Simulation summary

Q: What does r²SCAN give for the Oᵢ-Zn(Si) complex in diamond cubic silicon (Fd-3m) (q = 0) (remark: such values missed their lab check; one k-point can split like atoms by about 0.3 eV; the frozen core may make Si's shifts 10 to 20% too large)?
A: The initial-state contribution to the Si 2p XPS binding-energy shift from the pristine crystal, averaged over 2 atoms 6.2 Å from the defect centre is -0.13 eV.